La2GaSbO7 (Imma), 600 K by DFT (r2SCAN) -> lattice heat conductivity 1.9 W/(m·K), lattice thermal conductivity without isotope scattering 1.9 W/(m·K), lattice thermal conductivity of a polycrystal with 100 nm grains 1.7 W/(m·K), phonon thermal diffusivity 0.66 mm²/s, ρc_v 2.92 MJ/(m³ K), heat-capacity-weighted anharmonic linewidth (% of frequency) 7.3
Ca3AlP3 (Pnma), at 300 K by DFT (r2SCAN) -> lattice heat conductivity 3.3 W/(m·K), lattice thermal conductivity without isotope scattering 3.3 W/(m·K), lattice thermal conductivity of a polycrystal with 100 nm grains 2.5 W/(m·K), phonon thermal diffusivity 2.0 mm²/s, ρc_v 1.64 MJ/(m³ K), heat-capacity-weighted anharmonic linewidth (% of frequency) 1.3
Zr2MoO6 (P-1), 600 K by r2SCAN+U -> a-axis phonon thermal conductivity κ_ph 11 W/(m·K), LTC along the b-axis 6.5 W/(m·K), κ_lat (c axis) 8.1 W/(m·K)
BaCrF5 (P212121), 600 K by r2SCAN+U -> lattice heat conductivity 0.90 W/(m·K), lattice thermal conductivity without isotope scattering 0.90 W/(m·K), lattice thermal conductivity of a polycrystal with 100 nm grains 0.86 W/(m·K), phonon thermal diffusivity 0.32 mm²/s, ρc_v 2.83 MJ/(m³ K), heat-capacity-weighted anharmonic linewidth (% of frequency) 7.8